Simulation summary

1. Pm-3m SrTl(110) on P63/mmc SrAgP(10-10): r2SCAN+rVV10 closest atomic contact across the interface 2.72 Å, interface dipole -0.28 eV
2. F-43m GaAs(110) on Fd-3m Ge(110): HSE06 (remark: this method missed its lab check) conduction band step from the substrate to the film 0.04 eV; vs measured: the interface of Ge with GaAs: conduction band offset 0.27 eV (GaAs's edge is the higher)
3. Pm-3n Cr3Si(100) on Pa-3 ZnSe2(100): r2SCAN+rVV10 with HSE06 band edges (remark: this method failed a lab check: a barrier's change between two metals on one substrate) n-SBH 1.44 eV, p-SBH 0.22 eV
4. film of Ti3SiC2(0001) [P63/mmc] on MoP2(010) [Cmc21]: r2SCAN+rVV10 work of separation 3.52 J m-2, closest atomic contact across the interface 2.30 Å, junction contact potential -0.07 eV